* isolated system of one neutral argon atom and one neutral ruthenium atom, lowest electronic state found, spin-unrestricted: scalar-relativistic r²SCAN S² expectation value at an internuclear distance of 2 Å 2.01, S² expectation value at an internuclear distance of 2.2 Å 6.01, S² expectation value at an internuclear distance of 2.4 Å 6.00, S² expectation value at an internuclear distance of 2.6 Å 6.00, S² expectation value at an internuclear distance of 2.8 Å 6.00, S² expectation value at an internuclear distance of 3 Å 6.00
* silicon, carbon-arsenic pair (C(i)–As(Si)), net spin 1 μB at charge 0 and 0 μB at charge -1: HISS + one-dimensional multiphonon theory with HSE06 coupling (remark: it has rearranged away from the named sites; other routes probably dominate; such values missed their lab check badly, and real capture can be far faster) electron capture cross section by direct multiphonon emission at room temperature for the defect in charge state 0 8.2e-16 cm²
* amorphous In-Zn oxide (In:Zn = 1:1), Zn atom (bonded to 4 O; 3.94 Å from the defect) at interstitial H (charge +1; as a hydroxyl; nearest metals Zn at 2.5 Å, Zn at 2.6 Å, Zn at 2.6 Å, Zn at 2.7 Å and Zn at 2.7 Å): r2SCAN (remark: such values missed their lab check; a learned potential made the glass; the structure isn't a minimum in HSE06; includes a lasting rearrangement of the glass) ⁶⁷Zn quadrupolar coupling constant C_Q 14.0 MHz, η (EFG) 0.82
* OH adsorbed on CH3C-precovered Rh(111) with 6.0 CH3C per nm², 1.01 nm² cell: rev-vdW-DF2 sum of net atomic Bader charges over the adsorbate -0.46 e, work function change upon adsorption, ΔΦ -0.01 eV, highest unscaled harmonic adsorbate frequency ω_max 3535 cm-1
* a-GaZnO (Ga:Zn = 1:2), Zn atom (neighbours O at 1.93, 1.96 and 2.11 Å; H at 1.71 Å; nearest metal Zn at 2.84 Å; 1.71 Å from the defect) at an O vacancy holding one H (charge +1; as H on metal; the missing O was bonded to 4 Zn; nearest metals Zn at 1.8 Å, Zn at 2.0 Å, Zn at 2.5 Å, Zn at 3.0 Å and Ga at 3.0 Å): LAK on r²SCAN geometries (remark: such values missed their lab check; a learned potential made the glass; the sign means little, as η is near 1) ⁶⁷Zn quadrupolar coupling constant C_Q 20.5 MHz, η (EFG) 0.88
* gaseous VCp2, name: bis(cyclopentadienyl)vanadium: binary-encounter-Bethe (BEB) theory on Hartree-Fock orbitals with an ωB97M-V threshold (remark: not checked against measurements; Hartree-Fock's electronic state may differ from DFT's) maximum total electron-impact ionization cross section 25.9 Å², electron energy at the peak of the ionisation cross section 72 eV
* rupture of the Si–O bond of Si(OSiH3)2(OH)-OSiH3 (a molecular model of SiO2) on water attack assisted by 1,2-diaminoethane in aqueous medium, 3 further explicit waters, etchant at 1 mol/L, associative path: r²SCAN-D4/SMD//B3LYP-D4 (remark: this method missed its lab check; the change with temperature is unreliable) log10 k (Eyring, per bond, k in s⁻¹, 80 °C, 1 M etchant) 5.4
* isolated system of one neutral scandium atom and one neutral selenium atom, lowest electronic state found, relative to the separate atoms: scalar-relativistic PBE0 (remark: not checked against measurements) interaction energy ΔE_int at 2 Å -3.457 eV
* initially unpassivated TiN(100) with chlorine adsorbed to an areal density of 5.6 atoms/nm², reaction Cl(g) → Cl(surface), 0.71 nm² cell: rev-vdW-DF2//r²SCAN+rVV10 (remark: not checked against measurements) integral reaction energy at this coverage, averaged from zero coverage -3.72 eV
* ruthenium [P6_3/mmc], self-supporting film (orientation (10-10), thickness 3.05 nm), 26 atomic layers, both faces Ru-terminated and cut 0.78 Å above the next layer: RPBE on rescaled r²SCAN geometries (remark: functionals differ widely on its moments) g(E_F), electronic density of states per atom at the Fermi level 0.946 states/(eV atom)
* process e⁻ + PtCl(CO)2 → PtCl(CO)⁻ + CO (DEA, gas phase): PBE0-D3(BJ)//ωB97X-D3(BJ) (remark: not checked against measurements) reaction threshold energy from thermochemistry at 0 K -2.34 eV
* dissociation of adsorbed SiI3CH2CHCH2 into SiI2CH2CHCH2* and I* on Si-terminated NiSi2(111): r²SCAN+rVV10//rev-vdW-DF2 (remark: not checked against measurements) reaction energy E_rxn, non-interacting separate adsorbates -1.31 eV
* reduced-density amorphous InGaZnO4 (ρ = 5.24 g cm⁻³), O atom (bonded to 2 In and 2 Zn at 2.01 to 2.25 Å), defect-free, quenched sample 1: LAK on r²SCAN geometries (remark: such values missed their lab check; a learned potential made the glass) electric quadrupole coupling constant C_Q of the O-17 nucleus -2.99 MHz
* BHF_ads on molybdenum (321): RPBE//rev-vdW-DF2 (remark: the same calculation in rev-vdW-DF2 missed its lab check) formation energy w.r.t. BH3(g) + HF(g) + H2(g) -2.57 eV
* gas-phase electron-impact dissociative ionization e + WF2Cl4 → WFCl4⁺ + F + 2e: B2GP-PLYP-D3(BJ)//ωB97X-D3(BJ) (remark: not checked against measurements) reaction threshold energy from thermochemistry at 0 K 12.47 eV
* rutile TiO2 with 3 Hf for Ti in 8 formula units, one quasi-random cell, stress-free, space group Imm2, the ideal rutile cell's axes a ≤ b: LDA (remark: not checked against measurements) lattice parameter a 4.658 Å, b-axis length 4.658 Å, c lattice parameter 3.024 Å, V per formula unit 32.80 Å3, largest deviation of α, β or γ from 90° 0.7 °
* monoclinic gallium(III) oxide, chromium incorporated on the gallium sublattice (Cr(Ga)), charge +1, spin 1, on the Ga site with 6 O at a mean 2.00 Å, about Cs symmetry, nucleus: Ga with 6 O at 1.93 to 2.10 Å, 3.06 Å from the atom with the most spin, mean of 2 alike: PBEsol on HSE06 geometries (remark: the isotropic part lacks core polarization) isotropic hf interaction constant a of ⁶⁹Ga 54.2 MHz, anisotropic part (A∥ − a_iso)/2 of the ⁶⁹Ga hyperfine interaction 1.61 MHz
* clean Ir(111) surface, C atom (bonded to 3 F and C) of intact adsorbed CF3COOH, coverage 0.98 per nm²: r²SCAN on r²SCAN+rVV10 geometries net Bader charge of the carbon atom in the ground state 1.87 e, net Bader charge of the core-ionized carbon atom, core-hole charge included 0.90 e, number of electrons gained by the adsorbate on core-hole formation from Bader analysis, which overestimates the charge transfer 0.57
* gaseous Os(OH)4, name: tetrahydroxoosmium: binary-encounter-Bethe (BEB) theory on Hartree-Fock orbitals with an ωB97M-V threshold (remark: not checked against measurements; its ionization threshold is unsure; Hartree-Fock's electronic state may differ from DFT's; a ground state's spin is unsure) total electron ionization cross section at 70 eV 11.0 Å², total electron ionization cross section at 100 eV 11.4 Å², total electron ionization cross section at 200 eV 9.82 Å², total electron ionization cross section at 500 eV 6.18 Å², total electron ionization cross section at 1000 eV 3.85 Å²
* Ge vacancy near the SiO2/Si0.75Ge0.25(001) interface (Si0.75Ge0.25 strained to Si), 0.5 Å into the Si0.75Ge0.25 from interface 1, at a site bonded to 1 Ge + 3 Si: TASK (remark: one site in one model; one charge is only metastable; includes a wider rearrangement of the stack; a lower state of another sort isn't counted; the same calculation in HSE06 missed its lab check) thermodynamic charge transition level ε(0/-2) referenced to the Si0.75Ge0.25 valence band maximum 1.52 eV, thermodynamic charge transition level ε(-1/-2) referenced to the Si0.75Ge0.25 valence band maximum 1.45 eV
* scandium-doped wurtzite AlN (25% of cation sites), (0001) film at 0% biaxial strain, one quasi-random Al36Sc12N48 cell, uniform polarization reversal through the layered hexagonal structure: LDA P_s along c (ΔP/2) 116.6 μC/cm2
* Mo2N [I41/amd], Mn migration by the vacancy mechanism, on Mo's site, paired with a vacancy of Mo: optB86b-vdW on r²SCAN geometries (remark: the same calculation in r2SCAN missed its lab check; the host's order may not be its lowest; the perfect host can distort, which makes this less sure; may not be converged with the cell's size; a lower path may be missing) extrinsic diffusion activation energy (fixed vacancy concentration) 2.56 eV
* gas-phase dissociation MoCl2(OEt) → MoCl2 + OEt: PBE0-D3(BJ)//ωB97X-D3(BJ) (remark: not checked against measurements; a structure keeps a stray imaginary mode) bond dissociation energy (BDE) at 0 K 3.73 eV
* a-Si2N2O (NH2: 1.7 nm⁻², OH: 3.4 nm⁻², NH: 3.4 nm⁻²), reaction O-H* + GeCl4 → O-GeCl3* + HCl, 1.18 nm² cell, gas at 10 Pa: transition-state theory on rev-vdW-DF2//r²SCAN+rVV10 (remark: this method missed its lab check on sticking probabilities; includes a surface proton's move; its edge-sharing tetrahedra may be unusually reactive; one patch of a glass that a learned potential made; the slab has a lower form; with estimated vibrations) common logarithm of the forward reaction rate coefficient (per second, from the adsorbed state) at 250 °C 6.7
* a-InZnO (In:Zn = 2:1), O atom (bonded to 4 In at 2.06 to 2.23 Å), defect-free, quenched sample 1: HSE06 on r²SCAN geometries (remark: such values missed their lab check; a learned potential made the glass) electric quadrupole coupling constant C_Q of the O-17 nucleus -2.44 MHz
* NH3* + O* → NH2* + OH* on γ-TiAl(110) (Al termination): harmonic transition-state theory on r²SCAN+rVV10//rev-vdW-DF2 (remark: the same calculation in rev-vdW-DF2 missed its lab check on barriers; the surface itself rearranges; a lower minimum lies just before the saddle; the slab's lower magnetic state isn't used) log10 of the forward reaction rate per site in s⁻¹ at unit coverages and 200 °C -1.7, log10 of the forward reaction rate per site in s⁻¹ at unit coverages and 300 °C 0.7, log10 of the forward reaction rate per site in s⁻¹ at unit coverages and 400 °C 2.3
* Mo substituting for Si at the coincidence interface of tetragonal MoSi2(110) with Ru(0001), substituting on the most open Si site, one antisite atom per 1.24 nm², matched at 7:19 surface cells, rotated by 4.2°, Ru strained by 1.6% and 1.3%: r2SCAN (remark: not checked against measurements; an idealized interface, with no sites tried inside the Ru) segregation energy from substitutional solution in the MoSi2 bulk (negative when the solute is bound) -2.69 eV
* gaseous GeHF2Cl⁺, doublet, cation of: chlorodifluorogermane: ωB97X-D3(BJ) Hirshfeld atomic spin population of each F 0.00, net Hirshfeld spin population at the Cl site 0.97
* Sb_Mo in free-standing monolayer 2H-MoSe2: r²SCAN+rVV10 (remark: such values missed their lab check) (+/0) CTL above the VBM 0.05 eV, donor ionization energy (+/0) 1.52 eV, ε(+1/0) vs. vacuum -5.53 eV, acceptor ionization energy (0/-) 0.82 eV, (0/-) CTL below the CBM 0.75 eV, ε(0/-1) vs. vacuum -4.76 eV
* gaseous SnCl2Br, name: bromodichlorotin: ωB97M-V//ωB97X-D3(BJ) Sn 5s character of the excess-electron orbital in the relaxed anion 29 %, Cl 3p character of the excess-electron orbital in the relaxed anion 27 %, Sn 5p character of the excess-electron orbital in the relaxed anion 21 %, Br 4p character of the excess-electron orbital in the relaxed anion 21 %, root-mean-square radius of the excess electron's orbital at the optimized anion geometry 2.3 Å
* polar orthorhombic (Pca21) Hf0.5Zr0.5O2 with Ce on 6.25% of the cation sites, (001) film at -3% biaxial strain, one quasi-random Hf15Zr15Ce2O64 cell, single domain, axis 1 the long one and 3 along the polarization as counted from fluorite: LDA (remark: not checked against measurements) stiffness matrix element C11 478 GPa, stiffness matrix element C22 403 GPa, stiffness matrix element C33 439 GPa, stiffness matrix element C23 170 GPa, stiffness matrix element C13 169 GPa, stiffness matrix element C12 231 GPa
* amorphous Si3N4 surface with 4.3 NH2 nm⁻² and 4.3 NH nm⁻², reaction N-H* + MoO2Cl2 → N-MoO2Cl* + HCl at a full inhibitor layer of CF3COOH (bound by CF3COOH + NH2* → C2O2F3* + NH3; 3.4 per nm²), less one molecule per cell,, 1.16 nm² cell, gas at 10 Pa: transition-state theory on optB88-vdW//r²SCAN+rVV10 (remark: not checked against measurements; its edge-sharing tetrahedra may be unusually reactive; one patch of a glass that a learned potential made; the slab has a lower form; with estimated vibrations) log10 of the net rate per site in s⁻¹ at 250 °C, for this reaction in the absence of competing ones -1.7, log10 of the net rate per site in s⁻¹ at 400 °C, for this reaction in the absence of competing ones -1.5, log10 of the net rate per site in s⁻¹ at 550 °C, for this reaction in the absence of competing ones -1.4